Calculations on cubic perovskite AgNiF3 (start: HSE06) with DFT (HSE06) yield a HSE06 generalized Kohn–Sham gap underlying the G₀W₀ calculation of 3.62 eV. With DFT (HSE06), we obtain for Ba1 Cr1 F6 (space group #12) a HSE06 generalized Kohn–Sham gap underlying the G₀W₀ calculation of 3.11 eV. With DFT (HSE06), we obtain for Cd1 F4 Fe1 (space group #140) (start: HSE06) a HSE06 generalized Kohn–Sham gap underlying the G₀W₀ calculation of 2.47 eV. Calculations on manganous oxide (MnO) (space group #194) (start: HSE06) with DFT (HSE06) yield a HSE06 generalized Kohn–Sham gap underlying the G₀W₀ calculation of 2.09 eV. Calculations on beta-manganese(IV) oxide with DFT (HSE06) yield a HSE06 generalized Kohn–Sham gap underlying the G₀W₀ calculation of 1.78 eV. Calculations on CdMnO2 (space group C2/m) (start: HSE06) with DFT (HSE06) yield a HSE06 generalized Kohn–Sham gap underlying the G₀W₀ calculation of 1.14 eV. Calculations on Co1 Fe2 O6 Ti1 (space group #146) (start: HSE06) with DFT (HSE06) yield a HSE06 generalized Kohn–Sham gap underlying the G₀W₀ calculation of 2.50 eV. With DFT (HSE06), we obtain for Fe1 Mn2 O6 W1 (space group #1) a HSE06 generalized Kohn–Sham gap underlying the G₀W₀ calculation of 2.14 eV. With DFT (HSE06), we obtain for Co1 Cr1 F6 (space group #87) (start: HSE06) a HSE06 generalized Kohn–Sham gap underlying the G₀W₀ calculation of 2.68 eV. With DFT (HSE06), we obtain for F6 Fe1 V1 (space group #148) (start: HSE06) a HSE06 generalized Kohn–Sham gap underlying the G₀W₀ calculation of 2.53 eV. Calculations on guyanaite (chromium(III) oxyhydroxide) (space group #31) (start: HSE06) with DFT (HSE06) yield a HSE06 generalized Kohn–Sham gap underlying the G₀W₀ calculation of 4.37 eV.